Calculated properties

gas-phase reaction GaCl2Br → GaClBr + Cl by PBE0-D3(BJ) (remark: not checked against measurements) -> bond dissociation enthalpy (BDE) at 298 K 391.0 kJ mol⁻¹, entropy of reaction, ΔS_rxn (T = 298 K, P = 1 bar) 140 J/(mol K)
amorphous In-Ga-Zn oxide (In:Ga:Zn = 2:1:1), O atom (bonded to 3 In and 1 Zn; to 3 In and 1 Ga without the defect; 2.46 Å from the defect) at interstitial H (charge -1; as H on metal; nearest metals Ga at 1.5 Å, In at 2.3 Å, In at 2.9 Å, In at 3.1 Å and In at 3.3 Å) by LAK on r2SCAN geometries (remark: such values missed their lab check; a learned potential made the glass; usually not the lowest form at this charge; includes a lasting rearrangement of the glass) -> C_Q(¹⁷O) 2.54 MHz
supported Rh5 cluster on low-cristobalite SiO2(101) covered with OSiMe3 at 2.4 groups/nm² and OH at 2.4 groups/nm², most favorable stacked or standing-up configuration by r2SCAN+rVV10 (remark: may include a change of the surface itself; an atom lies within the surface) -> shortest intracluster Rh–Rh distance 2.43 Å, minimum distance to surface H atoms 1.99 Å, total Bader charge of the cluster 0.15 e, total Hirshfeld spin moment of the cluster 0.8 μB, energy to detach the cluster from the support with its shape held frozen (positive if bound) 2.82 eV
amorphous multicomponent oxide with In, Ga and Zn cations in a mole ratio of 4:1:1, In atom (bonded to 6 O; 2.43 Å from the defect) at interstitial H (charge -1; as a hydroxyl; nearest metals In at 2.4 Å, Zn at 2.6 Å, In at 2.8 Å, In at 2.8 Å and In at 3.1 Å) by HSE06 on r2SCAN geometries (remark: such values missed their lab check, which had only other elements; a learned potential made the glass; metals trap two of the electrons, and in HSE06 such forms are almost never as stable as charge +1; includes a lasting rearrangement of the glass) -> ¹¹⁵In C_Q -189 MHz
CH2NH(ads) → CHNH(ads) + H(ads) on Si-terminated tetragonal WSi2(112) by optB88-vdW//rev-vdW-DF2 (remark: not checked against measurements) -> Δ_rE for separately adsorbed species 0.25 eV
an isolated pair of neutral Na and Os atoms, lowest electronic state found, spin-unrestricted by scalar-relativistic r2SCAN -> excess of α over β electrons at an interatomic distance of 0.6 Å 3, excess of α over β electrons at an interatomic distance of 0.7 Å 3, excess of α over β electrons at an interatomic distance of 0.8 Å 3, excess of α over β electrons at an interatomic distance of 0.9 Å 3, excess of α over β electrons at an interatomic distance of 1 Å 1, excess of α over β electrons at an interatomic distance of 1.1 Å 1
Re in P63/mmc, Pb on Re's site at the I2 stacking fault on (0001) by PBEsol on r2SCAN geometries (remark: not checked against measurements; the reference site may not be converged) -> E_seg at the site nearest the fault plane, negative for binding -0.109 eV
second intermediate in the aqueous cleavage of the Si-O bond of SiH2(OH)-OSiH3 (a cluster model of hydrogen silsesquioxane) by HF, 3 further explicit waters, etchant at 1 mol/L, associative path; at this point: adduct by ωB97M-V/SMD//B3LYP-D4 -> Wiberg bond index of the Si–O bond to the leaving group 0.30, IAO charge on the central Si atom 1.42 e, net atomic charge of the leaving O from IAO population analysis -0.86 e, Wiberg bond index (WBI) for the new Si-F bond 0.52
Σ17(530) symmetric tilt grain boundary with rotation axis [001] in bcc molybdenum by DFT (PBEsol) (remark: the same calculation in r2SCAN missed its lab check) -> σ_GB (grain boundary energy) 1.990 J m-2
amorphous Al2O3 with 7.2 OH per nm², reaction O-H* + MoO2Cl2 → O-MoO2Cl* + HCl at a full inhibitor layer of butyltrihydroxysilane (bound by Si(nBu)(OH)3 + OH* → SiC4H11O3* + H2O; 3.6 per nm²), 1.11 nm² cell by ωB97M-V//r2SCAN+rVV10 (remark: not checked against measurements; one patch of a glass that a learned potential made; the separated products may be too high; the slab has a lower form) -> ΔE_rxn (separated reactants → separated products) -0.13 eV
Ru(0001), with a quarter layer of O in hcp hollows (2×2), C atom (bonded to 3 H and C) of intact adsorbed butanal, coverage 0.99 per nm² by r2SCAN on r2SCAN+rVV10 geometries -> Bader charge on C in the ground state 0.05 e, final-state Bader charge of C, including the core-hole charge -1.09 e, adsorbate Bader electron gain in the core-hole state (overstates charge transfer) 0.39
gas-phase reaction AlH2(NiPr2) → AlH2(NHiPr) + propene by PBE0-D3(BJ) (remark: not checked against measurements) -> single-step barrier height in enthalpy at 298 K 280.3 kJ mol⁻¹, single-step entropy of activation, ΔS‡, at 298 K and 1 bar 3 J/(mol K)